Crystal, Space group, Functional, Energy of mixing from Ga2GeO5 and Al2GeO5 in the Cmcm structure [meV/atom]
AlGa₃Ge₂O₁₀, Cm, DFT (r2SCAN), 5.23